Computed values

PBE+U gives rhombohedral CaNiV3O8 in #166 an E_form of -2.4 eV per atom. DFT (PBE) gives monoclinic B6P3AsSb2 in #6 (remark: doubtful: it includes the strain energy of another functional's geometry) an E_form of 0.0 eV per atom. vdW-DF-cx predicts that tetragonal La2FeVO6 in #123 (remark: doubtful: it includes the strain energy of another functional's geometry) has an E_form of -2.9 eV per atom. DFT (PBEsol) gives hexagonal ZrSe in #194 an E_form of -1.4 eV per atom. MACE-MPA-0 (machine-learned potential) gives monoclinic ZnSnO2 in #6 an E_form of -1.3 eV per atom. DFT (PBE) predicts that In2AlSb2As in P3m1 has an E_form of -0.2 eV per atom. DFT-LDA predicts that RhAgCu4 in Cm (remark: doubtful: it includes the strain energy of another functional's geometry) has an E_form of 0.2 eV per atom. MACE-MPA-0 (machine-learned potential) predicts that orthorhombic CuO2 (copper peroxide) in #63 (remark: doubtful: it includes the strain energy of another functional's geometry) has an E_form of -0.2 eV per atom. PET-OMAD-S (machine-learned potential) predicts that orthorhombic TiTa2MoAl8 in #44 has an E_form of -0.3 eV per atom. PET-OMAD-S (machine-learned potential) predicts that Li2MgI4 in P-42m has an E_form of -1.2 eV per atom. DFT (PBE) gives In4Al2P3As3 in P3m1 an E_form of -0.3 eV per atom. DFT (PBEsol) predicts that tetragonal Sr2TiSnO6 in #87 has an E_form of -2.7 eV per atom. DFT (PBEsol) gives monoclinic Fe4PtNi3 in #12 an E_form of -0.1 eV per atom. WC predicts that RhCo in P-6m2 (remark: doubtful: it includes the strain energy of another functional's geometry) has an E_form of 0.1 eV per atom. PBE+U predicts that triclinic Sr3MnV2O9 in #1 has an E_form of -2.7 eV per atom. DFT (PBE) gives filled skutterudite CaFe4Sb12 an E_form of -0.2 eV per atom.